## CaGaGeH (P3m1), +2% biaxial strain in the (0001) plane
revPBE results
hole mass (harmonic mean over directions): 0.269 m_e

## Al2TaNbO8 (Cm)
DFT-LDA results
remark: doubtful
hole mass (harmonic mean over directions): 1.285 m_e

## LiInCl2 (P4/mmm)
optB88-vdW results
hole mass (harmonic mean over directions): 0.802 m_e

## γ-silicon nitride (Fd-3m), under 8 GPa pressure
revPBE results
remark: doubtful
hole mass (harmonic mean over directions): 0.748 m_e

## Au2ZnSiS4 (I-42m), at 4 GPa
GGA-PBEsol results
hole mass (harmonic mean over directions): 0.223 m_e

## tetragonal PTO (P4mm)
GGA-PBEsol results
hole mass (harmonic mean over directions): 0.468 m_e

## Ge2AlTaO6 (P4/mmm)
GGA-PBE results
remark: doubtful
hole mass (harmonic mean over directions): 1.792 m_e

## YAlN2 (R3m)
GGA-PBEsol results
hole mass (harmonic mean over directions): 2.305 m_e